{"formula": "Cu2Ni3Sn2", "sg": "Cm", "case": "(010) surface, 5.8 Å film", "xc": "LDA", "density of states within about 0.2 eV of the Fermi energy [states/eV per atom]": 0.598}
{"formula": "SrPtCuAs₂", "sg": "P4/nmm, tetragonal", "case": "neutral arsenic self-interstitial, pure-element reservoirs, 30-atom supercell", "xc": "PBEsol", "energy of formation [eV]": 1.90}
{"formula": "Hf₃Mn₂Fe", "sg": "P4/mmm, tetragonal", "case": "(101) surface plane, d_slab = 11.8 Å", "xc": "vdW-DF2", "E_vac − EF [eV]": 3.76}
{"formula": "RbCl3", "sg": "P-1", "xc": "PBEsol", "remark": "doubtful", "hole eff. mass (directional harmonic avg.) [m_e]": 2.734}
{"formula": "Ca₆PtO₈", "sg": "Fm3̄m, cubic", "case": "neutral interstitial lithium atom, 30 atoms per supercell", "xc": "MS0", "net spin magnetic moment per cell [μ_B]": 1, "maximum spin magnetic moment on a single atom [μ_B]": 0.488, "median optical excitation energy [eV]": 7.732}
{"formula": "Cs₂Tl₃IBr₄", "sg": "Cm, monoclinic", "xc": "r2SCAN", "formation energy from the elements [eV atom⁻¹]": -1.42}
{"formula": "Ti6CuTe2", "sg": "P-62m", "case": "(10-10) surface, 12.2 Å film", "xc": "r2SCAN", "E_vac − EF [eV]": 3.71}
{"formula": "Ti₂NbPd₉", "sg": "P4/mmm, tetragonal", "case": "neutral vacancy on the niobium sublattice, pure-element reservoirs, 48-atom supercell", "xc": "r2SCAN", "energy of formation [eV]": -0.55}
{"formula": "InSbSSe₂", "sg": "P3m1, trigonal", "xc": "revTPSS", "me* [m_e]": 0.17}
{"formula": "Nb2Cr3Al", "sg": "R-3m", "xc": "r2SCAN", "density of states within about 0.4 eV of the Fermi energy [states/eV per atom]": 0.591}
{"formula": "RhAg₂Zn₅", "sg": "I4/mmm, tetragonal", "xc": "PET-MAD-S 1.6 (machine-learned potential)", "remark": "without LO-TO splitting", "highest optical phonon frequency at Γ [1/cm]": 195}
{"formula": "wurtzstannite CZGS", "case": "titanium at the copper position, sublattice concentration 1/8", "xc": "PBEsol+DMFT", "remark": "doubtful: the cells may differ in a second way, such as a distortion that only some of them made, so their differences needn't come from the stated change", "largest local d moment surviving at long times in the paramagnet [μ_B]": 0.916, "largest instantaneous d-shell magnetic moment [μ_B]": 1.610}